r2SCAN predicts that InAs [P4_2/mnm, tetragonal] has a bulk elastic modulus of 48 GPa. As measured, InAs (F-43m) has a bulk modulus of 61 GPa.